{"compound": "diamond cubic Si", "space_group": "Fd-3m", "system": "As on Si's site next to interstitial C, charge 0, spin 1/2, about Cs symmetry, nucleus: Si with 1 C at 1.85 Å and 3 Si at 2.35 to 2.44 Å, 1.85 Å from the atom with the most spin", "method": "hybrid DFT (HSE06)", "remark": "sensitive to the k-mesh; the isotropic part lacks core polarization", "principal ²⁹Si hyperfine value (smallest in size) [MHz]": 32.0, "principal ²⁹Si hyperfine value (middle in size) [MHz]": 34.5, "principal ²⁹Si hyperfine value (largest in size) [MHz]": 34.6}